F on O's site in amorphous In-Ga oxide (In:Ga = 2:1), charge +1, as a fluoride ion, with F bonded to Ga at 1.98 Å, Ga at 2.17 Å, In at 2.33 Å by r2SCAN (remark: a learned potential made the glass) => highest harmonic wavenumber of the defect's atoms, with the host held 358 cm-1, Bader charge of that F -0.80 e
alpha-quartz SiO2 (P3221), C on Si's site next to interstitial H, net spin 1 μB at charge 0 and 0 μB at charge -1, in a metastable form at charge 0 by HISS (remark: one charge is never the lowest (negative U); such values missed their lab check) => emission width at 0 K (hole capture at charge -1) 0.60 eV
Al(CH3)2Cl* → Al(CH3)Cl* + CH3* on hfac-precovered (2.2 nm⁻²) Al-terminated θ-CuAl2(001), 1.83 nm² cell, hfac: hexafluoroacetylacetonate by harmonic transition-state theory on r2SCAN+rVV10//rev-vdW-DF2 (remark: the same calculation in rev-vdW-DF2 missed its lab check on clean surfaces' barriers; the layer has a lower arrangement that the search missed; counts from the reactant's rearranged layer; the top may be too high, as its layer is in a higher form than the reactant's; the search may have missed a lower arrangement of the layer; may be too fast, as any rise to the separated fragments isn't counted) => log10 of the reaction probability per collision from the gas (300 °C, if the layer doesn't block it) -2.3
Ia-3 phase of In2O3 in which lead substitutes for 6.25% of the indium atoms (1.9×10²¹ dopants per cm³), neutral impurity under periodic boundary conditions, site surrounded by 6 O, site-symmetry group 2, cell held at the undoped r2SCAN lattice, without spin-orbit coupling by TASK on r2SCAN geometries (remark: not checked against measurements; another form is close in energy, and other methods may prefer it; its carriers are neither clearly free nor bound; the conduction band edge is ill-defined) => shift on doping of the lowest level into which the conduction band edge splits (majority spin) -0.864 eV, spectral weight of the lowest level into which the conduction band edge splits (majority spin) 67 %, shift on doping of the second-lowest level into which the conduction band edge splits (majority spin) 1.130 eV, spectral weight of the second-lowest level into which the conduction band edge splits (majority spin) 32 %
titanium-doped 4H-SiC (P6_3mc) containing 1.3×10²¹ cm⁻³ of substitutional Ti_Si (2.78% of that sublattice), periodic supercell, dopant charge state q = 0, k site next to 4 C, undoped r2SCAN cell parameters, site point group 3m, SOC not included by LAK on r2SCAN geometries (remark: not checked against measurements; another form is close in energy, and other methods may prefer it) => shift on doping of the lowest level into which the conduction band edge splits -0.252 eV, spectral weight of the lowest level into which the conduction band edge splits 45 %, shift on doping of the second-lowest level into which the conduction band edge splits -0.010 eV, spectral weight of the second-lowest level into which the conduction band edge splits 10 %, shift on doping of the third-lowest level into which the conduction band edge splits 0.161 eV, spectral weight of the third-lowest level into which the conduction band edge splits 36 %
pristine (111) facet of Ni, ordered monolayer of the thiol C10H5F17S (R-SH → RS* + ½ H2, R = 1H,1H,2H,2H-perfluorodecyl) by rev-vdW-DF2 (remark: not checked against measurements; a small difference, which magnifies errors) => reaction energy per added molecule (on going from 2.40 to 2.75 per nm², negative if favourable) -2.1 eV, reaction energy per added molecule (on going from 2.75 to 3.21 per nm², negative if favourable) -2.8 eV
reaction Al(MeCp)(CH3)* → Al(MeCp)* + CH3* on Al-terminated D023-ZrAl3(110) by optB88-vdW//rev-vdW-DF2 (remark: the same calculation in rev-vdW-DF2 missed its lab check) => activation barrier from the adsorbed reactant 0.12 eV
amorphous In-Ga-Zn oxide (In:Ga:Zn = 1:1:4), O atom (neighbours Ga at 1.86 Å (which has 4 O), Zn at 1.92 Å (4 O), In at 2.09 Å (6 O)), defect-free, quenched sample 5, 1 eV broadening, energy scale calibrated to ZnO's measured peak by r2SCAN with a full core hole (remark: not checked against measurements; a learned potential made the glass) => peak cross-section of the O K-edge absorption (1st of 2 peaks) 0.93 Mb, peak cross-section of the O K-edge absorption (2nd of 2 peaks) 1.21 Mb
aminated monoclinic HfO2(001) slab with 3.8 NH2 and 3.8 OH per nm², both in bridge sites, Cl atom (bonded to Mo) of intact adsorbed MoO2Cl2, θ = 0.95 nm⁻² by PBEsol ΔSCF on r2SCAN+rVV10 geometries (remark: not checked against measurements; the surface is metastable, as it has a lower form) => core-level Cl 2p3/2 binding-energy shift (relative to Cl bonded to Mo in gaseous MoO2Cl2) -3.13 eV
reaction Ni(CH2CHCH2)(Cp)* → Ni(CH2CHCH)(Cp)* + H* on Si-terminated NiSi2(111) precovered with 2.6 N(CH3)2 per nm², simulation cell of 1.15 nm² in the surface plane by rev-vdW-DF2 => C-H distance in the transition state (breaking bond) 1.65 Å, magnitude of the transition state's imaginary frequency (rigid slab) 915 cm-1, net Bader charge on the adsorbate in the transition state -1.43 e, zero-point correction to the forward barrier -0.24 eV
Co(CO)3(NO)* → Co(CO)2(NO)* + CO* on CoSi2(111) with Si termination and a N(CH3)2 precoverage of 2.7 per nm², simulation cell of 1.12 nm² in the surface plane by rev-vdW-DF2 (remark: this method missed its lab check on clean surfaces' barriers; DFT didn't follow the whole path) => activation barrier from the adsorbed reactant 0.51 eV
the gas-phase insertion MoHCp(CO)3 + SiCl2 → Mo(SiHCl2)Cp(CO)3 by transition-state theory with Eckart tunneling on PW6B95-D3(BJ)//ωB97X-D3(BJ) (remark: the same calculation in ωB97M-V missed its lab check on rates; may be far slower at low pressure) => log10 of the rate constant in cm³ molecule⁻¹ s⁻¹ (100 °C, high-pressure limit) -19.4, log10 of the rate constant in cm³ molecule⁻¹ s⁻¹ (200 °C, high-pressure limit) -18.6, log10 of the rate constant in cm³ molecule⁻¹ s⁻¹ (300 °C, high-pressure limit) -18.1, log10 of the rate constant in cm³ molecule⁻¹ s⁻¹ (400 °C, high-pressure limit) -17.7
4H-silicon carbide, interstitial Pt atom (Pt_{i}), spin-1/2 defect in the +1 charge state, near-C1 symmetry, 4H host by PBEsol on HSE06 geometries => net spin on all the C atoms 0.69 electrons, net spin on all the Pt atoms 0.14 electrons, net spin on all the Si atoms 0.17 electrons
short-circuited RuAl/PbTiO3/RuAl (001) heterostructure with Ru-terminated RuAl and with PbTiO3 in the tetragonal P4mm phase, 16 cation planes thick, ending in TiO2 below and PbO above, CsCl-type RuAl strained to fit the film, abrupt single-domain model, polarized away from the top interface, planes counted from the interface that the polarization points away from by r2SCAN+rVV10 (remark: not checked against measurements; the electrode is strained by up to 8.0%) => out-of-plane polar cation-anion offset in cation plane 1 0.47 Å, out-of-plane polar cation-anion offset in cation plane 2 0.31 Å, out-of-plane polar cation-anion offset in cation plane 3 0.42 Å, out-of-plane polar cation-anion offset in cation plane 4 0.31 Å, out-of-plane polar cation-anion offset in cation plane 5 0.41 Å, out-of-plane polar cation-anion offset in cation plane 6 0.31 Å
a free-standing (10-10) film of 10 cation layers cut from α (corundum, R-3c) Ga2O3, indexed on a 5.0 × 5.0 × 13.4 Å cell, with 3 H2O taken up on each face per 67 Å² cell by r2SCAN on r2SCAN+rVV10 geometries (remark: not checked against measurements; sensitive to the arrangement of H) => magnitude of the difference between its faces' vacuum levels 0.00 eV
amorphous InGaZnO_x (In/Ga/Zn molar ratio 2/1/3), In atom (neighbours O at 2.06, 2.09, 2.16, 2.16 and 2.19 Å; nearest metal Zn at 2.99 Å; 4.42 Å from the defect) at an O vacancy with one H 3.0 Å away (charge 0; as H on metal; the missing O was bonded to 2 In and 2 Zn; the metals nearest to the vacant site are In at 1.8 Å, Zn at 2.1 Å, Zn at 2.1 Å, Zn at 2.5 Å and Zn at 3.4 Å) by HSE06 on r2SCAN geometries (remark: a learned potential made the glass; the structure isn't a minimum in HSE06; this form is never the stable one in HSE06) => net s spin on the atom (in its PAW sphere) 0.003 electrons, net p spin on the atom (in its PAW sphere) 0.002 electrons, net d spin on the atom (in its PAW sphere) 0.001 electrons
gaseous MoBr(CO)2, name: bromodicarbonylmolybdenum by G0W0@ωB97X-D3(BJ)//ωB97X-D3(BJ) (remark: not checked against measurements; a ground state's spin is unsure) => binding energy of occupied level 13 (counted from the highest, with levels of like energy grouped) 19.3 eV, binding energy of occupied level 14 (counted from the highest, with levels of like energy grouped) 19.5 eV, binding energy of occupied level 15 (counted from the highest, with levels of like energy grouped) 23.3 eV, binding energy of occupied level 16 (counted from the highest, with levels of like energy grouped) 35.1 eV
monoclinic zirconium dioxide, H-La pair (H_{i}–La_{Zr}), charge +1, spin 1/2, about C1 symmetry, nucleus: O with 1 O at 2.10 Å and 4 Zr at 2.22 to 2.45 Å, 2.1 Å from the atom with the most spin by r2SCAN on HSE06 geometries (remark: a lower, rearranged state exists; in a test radical the isotropic part was over 25% off the all-electron value) => isotropic ¹⁷O hyperfine coupling a -91.8 MHz, axial ¹⁷O hyperfine coupling b (A∥ = a + 2b) -69.0 MHz
hexagonal lanthana, substitutional Sb on the La site (SbLa), charge +1, spin 1/2, about C3v symmetry, nucleus: La with 7 O at 2.38 to 2.78 Å, 5.3 Å from the atom with the most spin, mean of 3 alike by DD-PBE0 on HSE06 geometries (remark: this charge is never the stable one; the isotropic part lacks core polarization) => isotropic ¹³⁹La hyperfine coupling a 6.77 MHz, axial ¹³⁹La hyperfine coupling b (A∥ = a + 2b) 0.21 MHz
pristine cobalt (0001) substrate, O atom (bonded to C, and to 3 Co of the surface) of intact adsorbed CF3COOH, θ = 1.19 nm⁻² by RPBE ΔSCF on r2SCAN+rVV10 geometries (remark: not checked against measurements) => core-level O 1s binding-energy shift (relative to O bonded to C in gaseous CF3COOH, after adding the adsorbate-free surface's work function) -3.37 eV
amorphous In-Ga-O with In:Ga = 1:2, In atom (bonded to 6 O and 1 H; to 6 O without the defect; 1.97 Å from the defect) at interstitial H (charge -1; as H on metal; nearest metals In at 1.8 Å, In at 2.0 Å, Ga at 2.7 Å, Ga at 2.9 Å and Ga at 3.0 Å) by HSE06 on r2SCAN geometries (remark: such values missed their lab check, which had only other elements; a learned potential made the glass; usually not the lowest form at this charge) => quadrupole coupling C_Q of ¹¹⁵In 146 MHz
amorphous Ga-Zn-O with Ga:Zn = 2:1, Ga atom (bonded to 5 O; to 4 O without the defect; 3.68 Å from the defect) at an O vacancy with one H 3.6 Å away (charge -1; as H on metal; the missing O was bonded to 2 Ga and 1 Zn; the metals nearest to the vacant site are Ga at 1.5 Å, Ga at 1.6 Å, Zn at 2.1 Å, Ga at 3.2 Å and Ga at 3.2 Å) by LAK on r2SCAN geometries (remark: such values missed their lab check; a learned potential made the glass; metals trap two of the electrons; includes a lasting rearrangement of the glass) => quadrupole coupling C_Q of ⁷¹Ga 16.6 MHz
amorphous AlN, reaction Al-N + CH3OH → Al-OCH3 + H-N of one molecule with one Al-N bond, at one 1.9 Å bond picked for a low transition state, with the attacked Al bonded to 4 N, and the leaving N to 5 Al at angles of 85°, 96°, 104° and 133° to the bond, at the transition state by r2SCAN+rVV10 (remark: a learned potential made the glass; other bonds change too; the attacked bond doesn't fully break) => Bader charge of the attacked Al 2.41 e, Bader charge of the leaving N -2.34 e, Bader charge of the molecule's O -1.33 e, Bader charge of the transferred H 0.54 e
elementary step CH2CH2CO* + O* → CHCH2CO* + OH* on Ir(100) by RPBE//rev-vdW-DF2 (remark: not checked against measurements) => reaction energy (each species adsorbed separately) -0.31 eV